Calculated properties

Task: estimate the HSE06 result for hexagonal CuIn (P6_3/mmc) (+1.5% uniaxial strain along [1-100]).
Answer: D(E) averaged from about 0.2 eV below to about 0.2 eV above E_F 0.383 states/eV per atom and ⟨v_F⟩ 12.01 10⁵ m/s

Task: estimate the rev-vdW-DF2 result for V3Mo2Rh (P4/mmm).
Answer: enthalpy of formation -0.20 eV/atom

Q: What does r²SCAN give for orthorhombic Hf3GeO8 (Pmmm)?
A: The atomic volume is 11.8 Å³/atom.

Task: estimate the r²SCAN result for tetragonal La2YGe (P4/mmm).
Answer: atomic volume 27.9 Å³/atom

Q: What does PET-OMat-S (machine-learned potential) give for orthorhombic Mg5Au3 (Cmmm)?
A: The lowest optical phonon frequency at Γ (imaginary shown as negative) is 31.16 cm-1.

Task: estimate the PET-OMat-S (machine-learned potential) result for triclinic InGa5N4As2 (P1).
Answer: bulk modulus K 106 GPa

Task: estimate the r²SCAN result for tetragonal Rb2SeI4 (I4/mmm) (on the lattice of K2SeI4) (remark: without LO-TO splitting).
Answer: highest phonon wavenumber at q = 0 (without LO–TO splitting) 142 cm-1

Q: What does PBEsol give for tetragonal SnGe2SiS8 (P-4)?
A: The static k value is 9.3.

Task: estimate the PBEsol+DMFT result for tetragonal LaCoP (I4_1md).
Answer: maximum long-time d-shell magnetic moment in the paramagnetic phase 0.356 μ_B, highest instantaneous on-site magnetic moment of the d electrons 1.456 μ_B and quasiparticle mass enhancement factor m*/m_b 1.464

Task: estimate the SevenNet-0 (machine-learned potential) result for L21 TaCo2Al (-0.75% uniaxial strain along [110]).
Answer: lowest optical phonon frequency at Γ (imaginary shown as negative) 51.24 cm-1

Q: What does HSE06 give for tetragonal MgSc2CSn (P4/mmm)?
A: The elastic tensor component C33 is 187.1 GPa, the elastic tensor component C44 is 85.17 GPa, the ν_H is 0.165, the longitudinal wave speed c_L in a polycrystal is 6.891 km/s, the v_t (polycrystal) is 4.366 km/s and the Debye characteristic temperature from elastic data is 545.4 K.

Task: estimate the OFR2 result for tetragonal Ta4AlW5 (P4/mmm).
Answer: atomic volume 16.4 Å³/atom